With HSE06-D3(BJ)//r2SCAN+rVV10, we obtain for the reaction O-H* + Mo(PhEt)2 → O-Mo(PhEt)(PhEt·H)* (Mo(PhEt)2 = bis(ethylbenzene)molybdenum) on dried non-crystalline SiO$_2$ featuring exposed, strained Si sites and free OH groups at an areal density of 1.4 nm⁻² (supercell area of 1.45 nm²) (remark: r2SCAN+rVV10 missed its lab check on barriers; a lower path may exist; one patch of a glass that a learned potential made; the slab has a lower form) an energy barrier with respect to the adsorbed state of 1.70 eV and an E$_{TS}$ − E(separated reactants) of 0.57 eV.
Calculations on the reaction [C4H9S]* + SiH2(NEt2)2 → NEt2* + [C4H9S]SiH2(NEt2) (SiH2(NEt2)2 = bis(diethylamino)silane) at a full inhibitor layer of butanethiol (bound by BuSH → C4H9S* + ½ H2; 6.1 per nm²), less one molecule per cell, on clean (110) surface of tungsten (supercell area of 1.48 nm²) with rev-vdW-DF2//r2SCAN+rVV10 (remark: not checked against measurements; from a constrained structure, not a true saddle; the reference layer relaxed to a lower form) yield an E$_{TS}$ − E(separated reactants) of 4.00 eV and an energy barrier with respect to the adsorbed state of 4.56 eV.
With optB88-vdW//r2SCAN+rVV10, we obtain for the reaction [C6H5N]H* + Ru(EtCp)2 → [C6H5N]Ru(EtCp)* + EtCpH (Ru(EtCp)2 = bis(ethylcyclopentadienyl)ruthenium) at a full inhibitor layer of aniline (bound by aniline → C6H6N* + H*; 1.7 per nm²) on bare a-HfO$_2$ (supercell area of 1.19 nm²) (remark: not checked against measurements; one patch of a glass that a learned potential made) an E$_{TS}$ − E(separated reactants) of 2.02 eV, an energy of the adsorbed products relative to the separated reactants of 1.12 eV and a net reaction energy with reactants and products at infinite separation of 1.83 eV.
With r2SCAN+rVV10, we obtain for MoO2Cl2 adsorbed on a full inhibitor layer of methanethiol (bound by MeSH → CH3S* + ½ H2; 6.2 per nm²) on bare TiN(100) (1.78 nm² cell) (remark: not checked against measurements; it binds more strongly between the inhibitors; its electronic state is in doubt) a molecular adsorption energy (negative if bound) of -0.57 eV.